Crystal & Space group & Method & Result \\
\hline
RuNbO4 & Pc & r2SCAN & energy above the convex hull of competing phases 14 meV/atom \\
YAlB4 & Pbam & r2SCAN & formation energy per atom -0.54 eV per atom \\